Mn2RuBe in F-43m by DFT-r2SCAN → formation energy -0.15 eV per atom
KBeP in No. 194 by r2SCAN+rVV10 → formation energy -0.57 eV per atom
Gd₃Co₁₃Ni₂ in No. 191 by DFT-r2SCAN → formation energy -0.09 eV per atom
AlV3O6 in R3 by r2SCAN+rVV10 → formation energy -2.84 eV per atom
TmPtAl in No. 62 by DFT-PBE → formation energy -1.17 eV per atom
vanadium dioxide in No. 190 by r2SCAN+U → formation energy -2.38 eV per atom [lab value: V2O4 (α, P21/c): formation enthalpy = -341.1 kcal/mol, or -2.465 eV/atom (298 K)]
LiCoSe₂ in No. 122 by r2SCAN+rVV10 → formation energy -0.56 eV per atom
Cs₂(BF₄)Cl in No. 140 by DFT-PBEsol → formation energy -2.74 eV per atom
K₂HgSe₂ in No. 72 by r2SCAN+rVV10 → formation energy -0.98 eV per atom
Y2SnICl in P2/m by DFT-r2SCAN → formation energy -1.53 eV per atom
Rb₂MnCl₅ in No. 123 by DFT-r2SCAN → formation energy -1.86 eV per atom
Lu6FeSb2 in P-62m by DFT-PBE → formation energy -0.53 eV per atom